Computed values

- TlCuS (P4/nmm), Zn substituting for Cu, 1 in 8: PET-OMat-S (machine-learned potential) (remark: doubtful: it includes the strain energy of another functional's geometry) energy of substitution 0.03 eV
- 2H-silver nickelate (P63/mmc), Cd incorporated on the Ag sublattice, site fraction 1/8: r2SCAN energy of substitution -0.59 eV
- SrLaPd2As2 (P-3m1), Na substituting for Sr, 1 in 4: SevenNet-l3i5 (machine-learned potential) energy of substitution 1.86 eV
- Zr3GeO8 (Fmm2), S incorporated on the O sublattice (3-fold site), site fraction 1/16: MACE-MPA-0+D3(BJ) (machine-learned potential) energy of substitution 4.12 eV
- pyrochlore lutetium pyrogermanate (Fd-3m), Ga incorporated on the Ge sublattice, site fraction 1/8: PBEsol energy of substitution 1.73 eV
- 2H-niobium diselenide (P63/mmc), Sb incorporated on the Se sublattice, site fraction 1/36: r2SCAN+D3(BJ) energy of substitution 1.95 eV
- Ti5Pt3 (P-4m2), Au incorporated on the Pt sublattice (12-fold site), site fraction 1/12: r2SCAN energy of substitution 1.31 eV
- hawleyite (cadmium(II) sulfide), As incorporated on the S sublattice, site fraction 1/16: LDA energy of substitution 2.75 eV
- LiH2OCl (Pmma), N incorporated on the O sublattice, site fraction 1/8: SevenNet-l3i5 (machine-learned potential) energy of substitution 4.20 eV
- NiTeO (P4/nmm), Al incorporated on the Ni sublattice, site fraction 1/8: r2SCAN (remark: doubtful: it relaxed to a cell whose proportions differ from the given one's by over 8%) energy of substitution -7.13 eV
- Hf2Ni12Si7 (P-3), As substituting for Si (6-fold site), 1 in 14: HSE06 (remark: doubtful: it includes the strain energy of another functional's geometry) energy of substitution 0.49 eV
- EuCuOSe (P4/nmm), Zr incorporated on the Eu sublattice, site fraction 1/8: SevenNet-0 (machine-learned potential) energy of substitution -1.56 eV
- FeSi-type PtAl, Mo incorporated on the Al sublattice, site fraction 1/16: HSE06 (remark: doubtful: it includes the strain energy of another functional's geometry) energy of substitution 3.62 eV
- Ni2In3 (P-3m1), Ir incorporated on the In sublattice (6-fold site), site fraction 1/18: SCAN+rVV10 (remark: doubtful: it includes the strain energy of another functional's geometry) energy of substitution 1.76 eV
- chalcopyrite magnesium germanium phosphide, Mn incorporated on the Ge sublattice, site fraction 1/8: TM (remark: doubtful: it includes the strain energy of another functional's geometry) energy of substitution 1.26 eV
- beryllium diphosphide (BeP2) (C2/c), Cl incorporated on the Be sublattice (site 2 of 2), site fraction 1/8: PET-OMat-S (machine-learned potential) energy of substitution 2.71 eV
- W3Ni2N (P4132), C substituting for N, 1 in 4: PBEsol energy of substitution 1.03 eV
- hP12-tungsten diboride (P63/mmc), Te incorporated on the B sublattice (site 2 of 3), site fraction 1/32: HSE06 energy of substitution 10.87 eV
- RbLiCl2 (Cmcm), Se substituting for Cl (4-fold site), 1 in 24: PBEsol energy of substitution 3.32 eV
- anatase titania, Se incorporated on the O sublattice, site fraction 1/20: HSE06 energy of substitution 5.40 eV
- Au5InGe (P4/mmm), Si substituting for In, 1 in 4: HSE06 (remark: doubtful: it includes the strain energy of another functional's geometry) energy of substitution 1.21 eV
- InAl3AsSb3 (P1), P substituting for As, 1 in 4: r2SCAN energy of substitution 0.01 eV
- Ta4CN3 (P-6m2), O incorporated on the N sublattice (site 1 of 2), site fraction 1/12: HSE06 (remark: doubtful: it includes the strain energy of another functional's geometry) energy of substitution -1.56 eV
- NiAs-type magnesium telluride (P63/mmc), Bi incorporated on the Mg sublattice, site fraction 1/24: PBEsol (remark: doubtful) energy of substitution 2.42 eV